Simulation summary

With DFT-r2SCAN, we obtain for Al5N3P2 [#139] a D_calc of 3.356 g cm⁻³, an average nearest-neighbor distance ⟨dNN⟩ of 2.029 angstrom, a lattice parameter along the a axis of 3.170 angstrom, a c lattice constant of 23.53 angstrom and a mean distance d_avg of the 4 nearest atoms from the P site of 2.296 angstrom.

With DFT-r2SCAN, we obtain for RhSbS [#31] (uniaxial strain ∥ [100]: +1.5%) a distance from antimony to the furthest atom in its first coordination sphere of 2.574 angstrom and an average transverse strain of -0.449 %.

Calculations on BiSn2Ag6Au3 [#156] with PET-OMat-S (machine-learned potential) yield an elastic constant C11 of 86.54 GPa, an elastic constant C12 of 80.44 GPa, an elastic constant C13 of 56.65 GPa, an elastic constant C33 of 86.40 GPa and an elastic constant C44 of 1.77 GPa.

With r2SCANh, we obtain for RbAg2AuS2 [C2/c] (remark: doubtful: it includes the strain energy of another functional's geometry) a ΔE relative to the C2/m ordered structure (67% unlike pairs) of 0.709 meV/atom.

With DFT-PBEsol, we obtain for NaLiB2C2 [P-6m2] (+1% uniaxial strain along [0001]) a strain energy of 0.470 meV/atom and a σ_uniaxial (tensile > 0) of 2.007 GPa.

Calculations on HgMg3S3Te [P3m1] with TASK yield a directional harmonic mean hole mass ⟨1/mh*⟩⁻¹ of 0.549 m₀.

With DFT (LDA), we obtain for MgCdZn4Se6 [P3m1] a theoretical lowest direct bandgap of 0.674 eV.

With RPA@r2SCAN, we obtain for CaLi2AsP [#107] an enthalpy of formation of -0.90 eV/atom.

With mTASK, we obtain for FeBe5 [#216] (spins antiparallel between neighbouring (111) planes) a mean density of states in a window of roughly ±0.4 eV centred on EF of 0.337 states/eV per atom and a max. atomic spin moment ms of 2.501 μ_B.

With LDA+U, we obtain for fluorite-type americium(IV) oxide a max. atomic spin moment ms of 5.643 μ_B.

With DFT-PBEsol, we obtain for β-trilithium tantalate [#15] (uniaxial strain ∥ [001]: +2%) a strain energy of 1.584 meV/atom and a σ_uniaxial (tensile > 0) of 2.872 GPa.

Calculations on VSn4 [I-42m] (+1% uniaxial strain along [100]) with DFT-PBEsol (remark: doubtful) yield a max. atomic spin moment ms of 1.259 μ_B.